Simulation summary

Crystal & Symmetry & System & Theory & Result \\
\hline
Be₄Si₃CN₈ & P1, no. 1 & - & r2SCAN & mass per unit volume 3.25 g/cm^3; energy relative to the most stable decomposition products 89 meV atom⁻¹; E_coh per atom 5.80 eV/atom \\
monoclinic Nb₁₂O₂₉ & - & - & r2SCAN & shear modulus G 63 GPa; Young's modulus of elasticity 168 GPa \\
CuBS₂ & Pmc2₁, no. 26 & - & r2SCAN & compression modulus 120 GPa \\
Ca₂WAl intermetallic & P2/m, no. 10 & - & r2SCAN & formation enthalpy -0.03 eV/atom \\
Mn3ZrS5 & C2/m & - & r2SCAN+rVV10 & net spin moment 0.00 μB/atom \\
magnesium gallium oxide (MgGa₄O₂) & C2/m, no. 12 & nonmagnetic calculation & r2SCAN & formation enthalpy -1.11 eV/atom \\
yttrium gold fluoride (YAuF₆) & I4/m, no. 87 & - & r2SCAN & mass per unit volume 5.96 g/cm^3; energy relative to the most stable decomposition products 27 meV atom⁻¹; E_coh per atom 4.41 eV/atom \\
cobalt nickel boride (Co₂NiB₂) & Cmmm, no. 65 & (101) face & r2SCAN & work function φ 5.12 eV \\